At the r²SCAN-D4/SMD//B3LYP-D4 level, the breaking of the Si-N bond by OH⁻(aq) in SiN_x modeled as the cluster Si(NH2)3-NH2 (3 further explicit waters, etchant at 1 mol/L, associative path) (remark: this method missed its lab check; ωB97M-V's Si-N barriers are far below those from measured etch rates) shows a ΔG‡ at 25 °C (maximum rise in G from the reactants or any prior minimum) of 66.9 kJ mol⁻¹ and a per-bond log10 TST rate (rate in s⁻¹) for 1 M etchant at T = 25 °C of 1.1. According to ωB97M-V/C-PCM//B3LYP-D4, the aqueous cleavage of the B-O bond of [B(OH)F2-OSiH3]⁻ (a cluster model of borosilicate glass) by H3PO4 (3 further explicit waters, etchant at 1 mol/L, dissociative path) (remark: this method missed its lab check; rough, as its top isn't a saddle) has a ΔG‡ at 25 °C (maximum rise in G from the reactants or any prior minimum) of 57.6 kJ mol⁻¹ and a per-bond log10 TST rate (rate in s⁻¹) for 1 M etchant at T = 25 °C of 2.7. According to PBE0-D3(BJ)/SMD//B3LYP-D4, the reaction of Si(OSiH3)2(OH)–OH (model compound for SiO2) with HF and the H3O⁺ ion that cleaves the Si–O linkage in water (3 further explicit waters, etchant at 1 mol/L, its parts already together, associative path) (remark: this method missed its lab check) has a ΔG‡ at 25 °C (maximum rise in G from the reactants or any prior minimum) of 73.2 kJ mol⁻¹ and a common logarithm of the transition-state theory (TST) rate per bond per second with 1 molar pre-associated etchant at 25 °C of 0.0. At the ωB97M-V/C-PCM//B3LYP-D4 level, the aqueous cleavage of the Si-O bond of Si(NH2)(OH)2-OSiH3 (a cluster model of silicon oxynitride) by OH⁻ (3 further explicit waters, etchant at 1 mol/L, associative path) (remark: this method missed its lab check) shows a ΔG‡ at 25 °C (maximum rise in G from the reactants or any prior minimum) of 43.4 kJ mol⁻¹ and a per-bond log10 TST rate (rate in s⁻¹) for 1 M etchant at T = 25 °C of 5.2. According to ωB97M-V/SMD//B3LYP-D4, the Ge(SiH3)2(OH)-SiH3 + HO2⁻ reaction in aqueous solution (Ge–Si bond oxidation, SiGe cluster model) (3 further explicit waters, etchant at 1 mol/L, multistep oxidation) (remark: this method missed its lab check; ωB97M-V's barriers for Ge and SiGe are far above those from measured etch rates) has a ΔG‡ at 25 °C (maximum rise in G from the reactants or any prior minimum) of 40.5 kJ mol⁻¹, a per-bond log10 TST rate (rate in s⁻¹) for 1 M etchant at T = 25 °C of 5.7 and a decimal logarithm of the second-order Eyring rate coefficient per bond in dm³ mol⁻¹ s⁻¹ at 25 °C and infinite dilution of 7.5. According to PBE0-D3(BJ)/SMD//B3LYP-D4, the aqueous cleavage of the Si-O bond of Si(OH)3-OSi(OH)3 (a cluster model of SiO2) by HF2⁻ (4 further explicit waters, etchant at 1 mol/L, an alternative to the lowest path found, associative path) (remark: this method missed its lab check) has a ΔG‡ at 25 °C (maximum rise in G from the reactants or any prior minimum) of 49.0 kJ mol⁻¹. At the PBE0-D3(BJ)/SMD//B3LYP-D4 level, Si-N bond scission by aqueous H3PO4 in Si(NH2)3-NH2 (a model cluster for Si3N4) (3 further explicit waters, etchant at 1 mol/L, a second alternative to the lowest path found, associative path) (remark: this method missed its lab check; ωB97M-V's Si-N barriers are far below those from measured etch rates) shows a ΔG‡ at 25 °C (maximum rise in G from the reactants or any prior minimum) of 45.2 kJ mol⁻¹. According to PBE0-D3(BJ)/SMD//B3LYP-D4, the aqueous cleavage of the Si-O bond of Si(OH)F2-OSi(OH)3 (a cluster model of SiO2) by F⁻ (3 further explicit waters, etchant at 1 mol/L, associative path) (remark: this method missed its lab check) has a ΔG‡ at 25 °C (maximum rise in G from the reactants or any prior minimum) of 70.6 kJ mol⁻¹ and a per-bond log10 TST rate (rate in s⁻¹) for 1 M etchant at T = 25 °C of 0.4. According to r²SCAN-D4/SMD//B3LYP-D4, the GeH2(SiH3)-SiH3 + HO2⁻ reaction in aqueous solution (Ge–Si bond oxidation, SiGe cluster model) (2 further explicit waters, etchant at 1 mol/L, multistep oxidation) (remark: this method missed its lab check; ωB97M-V's barriers for Ge and SiGe are far above those from measured etch rates) has a ΔG‡ at 25 °C (maximum rise in G from the reactants or any prior minimum) of 32.7 kJ mol⁻¹ and a per-bond log10 TST rate (rate in s⁻¹) for 1 M etchant at T = 25 °C of 7.1. At the ωB97M-V/C-PCM//B3LYP-D4 level, the aqueous oxidation of the Si-C bond of SiF3-CH3 (a cluster model of a low-k organosilicate) by peracetic acid (3 further explicit waters, etchant at 1 mol/L, an alternative to the lowest path found, multistep oxidation) (remark: this method missed its lab check; probably too high, as this functional overestimates saddles with a long O-O bond) shows a ΔG‡ at 25 °C (maximum rise in G from the reactants or any prior minimum) of 151.4 kJ mol⁻¹. According to r²SCAN-D4/SMD//B3LYP-D4, the aqueous cleavage of the Hf-O bond of Hf(OH)2F-OHf(OH)3 (a cluster model of HfO2) by acid hydrolysis with H3O⁺ (3 further explicit waters, etchant at 1 mol/L, hydrolysis) (remark: this method missed its lab check; the metal has fewer neighbors than in many solids, so may react far more easily than its film; the metal may hold too few waters; ωB97M-V's barriers on metals are below measured ones; forms with a further bridge, which can be much lower, were left out) has a ΔG‡ at 25 °C (maximum rise in G from the reactants or any prior minimum) of 58.7 kJ mol⁻¹ and a per-bond log10 TST rate (rate in s⁻¹) for 1 M etchant at T = 25 °C of 2.5. At the PBE0-D3(BJ)/SMD//B3LYP-D4 level, acidic Si–C hydrolysis (cluster: SiF3-CH3, model for: low-k SiCOH, etchant: aq. H3O⁺) (no further explicit waters, etchant at 1 mol/L, direct path with no adduct) (remark: this method missed its lab check; with so few waters the separated reactants lie too high, so the etchant seems too reactive) shows a ΔG‡ at 25 °C (maximum rise in G from the reactants or any prior minimum) of 183.7 kJ mol⁻¹ and a per-bond log10 TST rate (rate in s⁻¹) for 1 M etchant at T = 25 °C of -19.4. According to ωB97M-V/SMD//B3LYP-D4, the aqueous cleavage of the Hf-N bond of Hf(NH2)3-NHHf(NH2)3 (a cluster model of a nitrogen-rich nitride of Hf) by HF2⁻ (3 further explicit waters, etchant at 1 mol/L, a path on which the metal first binds the new group) (remark: this method missed its lab check; the metal has fewer neighbors than in many solids, so may react far more easily than its film; the metal may hold too few waters; ωB97M-V's barriers on metals are below measured ones; forms with a further bridge, which can be much lower, were left out) has a ΔG‡ at 25 °C (maximum rise in G from the reactants or any prior minimum) of 45.6 kJ mol⁻¹ and a per-bond log10 TST rate (rate in s⁻¹) for 1 M etchant at T = 25 °C of 4.8. According to ωB97M-V/SMD//B3LYP-D4, Si–C bond cleavage by HF in the low-k organosilicate cluster model Si(OH)2F-CH3 in aqueous solution (3 further explicit waters, etchant at 1 mol/L, an alternative to the lowest path found, associative path) (remark: this method missed its lab check) has a ΔG‡ at 25 °C (maximum rise in G from the reactants or any prior minimum) of 151.9 kJ mol⁻¹. At the ωB97M-V/C-PCM//B3LYP-D4 level, Si–N bond cleavage by HF together with H3O⁺ in the silicon nitride cluster model Si(NHSiH3)2(OH)-NHSiH3 in aqueous solution (3 further explicit waters, etchant at 1 mol/L, its parts already together, an alternative to the lowest path found, associative path) (remark: this method missed its lab check; ωB97M-V's Si-N barriers are far below those from measured etch rates) shows a ΔG‡ at 25 °C (maximum rise in G from the reactants or any prior minimum) of 25.0 kJ mol⁻¹. At the ωB97M-V/SMD//B3LYP-D4 level, the aqueous cleavage of the Si-N bond of SiF3-NHSiH3 (a cluster model of silicon nitride) by water (helped by HF) (3 further explicit waters, etchant at 1 mol/L, an alternative to the lowest path found, associative path) (remark: this method missed its lab check; rough, as a constrained structure stands in for a saddle; ωB97M-V's Si-N barriers are far below those from measured etch rates) shows a ΔG‡ at 25 °C (maximum rise in G from the reactants or any prior minimum) of 74.4 kJ mol⁻¹. At the r²SCAN-D4/SMD//B3LYP-D4 level, the aqueous cleavage of the Si-C bond of Si(OH)2F-CH2SiH3 (a cluster model of SiC or SiCO) by HF (3 further explicit waters, etchant at 1 mol/L, direct path with no adduct) (remark: this method missed its lab check) shows a ΔG‡ at 25 °C (maximum rise in G from the reactants or any prior minimum) of 138.7 kJ mol⁻¹ and a per-bond log10 TST rate (rate in s⁻¹) for 1 M etchant at T = 25 °C of -11.5. According to ωB97M-V/C-PCM//B3LYP-D4, F⁻-induced Si–N bond scission in Si(OH)3-NH2 (a cluster representing silicon nitride) in water (4 further explicit waters, etchant at 1 mol/L, associative path) (remark: this method missed its lab check; ωB97M-V's Si-N barriers are far below those from measured etch rates) has a ΔG‡ at 25 °C (maximum rise in G from the reactants or any prior minimum) of 40.9 kJ mol⁻¹ and a per-bond log10 TST rate (rate in s⁻¹) for 1 M etchant at T = 25 °C of 5.6. According to ωB97M-V/C-PCM//B3LYP-D4, the aqueous oxidation of the Ge-H bond of GeH3-H by peracetic acid (3 further explicit waters, etchant at 1 mol/L, one-step oxidation) (remark: this method missed its lab check; B3LYP-D4 and ωB97M-V disagree, so the saddle may be misplaced; probably too high, as this functional overestimates saddles with a long O-O bond; ωB97M-V's barriers for Ge and SiGe are far above those from measured etch rates) has a ΔG‡ at 25 °C (maximum rise in G from the reactants or any prior minimum) of 146.8 kJ mol⁻¹ and a per-bond log10 TST rate (rate in s⁻¹) for 1 M etchant at T = 25 °C of -12.9. At the LC-ωPBE-D3(BJ)/SMD//B3LYP-D4 level, the aqueous cleavage of the Hf-O bond of Hf(OH)3-OTi(OH)3 (a cluster model of doped or mixed HfO2) by HF2⁻ (3 further explicit waters, etchant at 1 mol/L, a path on which the metal first binds the new group) (remark: this method missed its lab check; another path, with a much lower barrier, may be taken instead; the metal has fewer neighbors than in many solids, so may react far more easily than its film; the metal may hold too few waters; ωB97M-V's barriers on metals are below measured ones; forms with a further bridge, which can be much lower, were left out) shows a ΔG‡ at 25 °C (maximum rise in G from the reactants or any prior minimum) of 69.5 kJ mol⁻¹ and a per-bond log10 TST rate (rate in s⁻¹) for 1 M etchant at T = 25 °C of 0.6. At the PBE0-D3(BJ)/SMD//B3LYP-D4 level, Si–O bond cleavage by HCl in the low-k organosilicate cluster model Si(CH3)(OH)2-OSiH3 in aqueous solution (3 further explicit waters, etchant at 1 mol/L, its parts already together, an alternative to the lowest path found, direct path with no adduct) (remark: this method missed its lab check) shows a ΔG‡ at 25 °C (maximum rise in G from the reactants or any prior minimum) of 92.7 kJ mol⁻¹. At the ωB97M-V/SMD//B3LYP-D4 level, the aqueous cleavage of the Ge-N bond of Ge(OH)3-NHGeH3 (a cluster model of germanium oxynitride) by H3PO4 (3 further explicit waters, etchant at 1 mol/L, associative path) (remark: this method missed its lab check) shows a ΔG‡ at 25 °C (maximum rise in G from the reactants or any prior minimum) of 44.6 kJ mol⁻¹ and a per-bond log10 TST rate (rate in s⁻¹) for 1 M etchant at T = 25 °C of 5.0. According to ωB97M-V/C-PCM//B3LYP-D4, the aqueous cleavage of the Si-H bond of Si(OSiH3)3-H (a cluster model of silicon's native oxide) by H2F3⁻ (3 further explicit waters, etchant at 1 mol/L, associative path) (remark: this method missed its lab check; B3LYP-D4 and ωB97M-V disagree, so the saddle may be misplaced) has a ΔG‡ at 25 °C (maximum rise in G from the reactants or any prior minimum) of 88.0 kJ mol⁻¹ and a per-bond log10 TST rate (rate in s⁻¹) for 1 M etchant at T = 25 °C of -2.6. According to r²SCAN-D4/SMD//B3LYP-D4, the aqueous cleavage of the Si-Ge bond of SiH(GeH3)F-GeH3 (a cluster model of SiGe) by OH⁻ (3 further explicit waters, etchant at 1 mol/L, associative path) (remark: this method missed its lab check; rough, as its top isn't a saddle; ωB97M-V's barriers for Ge and SiGe are far above those from measured etch rates) has a ΔG‡ at 25 °C (maximum rise in G from the reactants or any prior minimum) of 36.8 kJ mol⁻¹ and a per-bond log10 TST rate (rate in s⁻¹) for 1 M etchant at T = 25 °C of 6.4.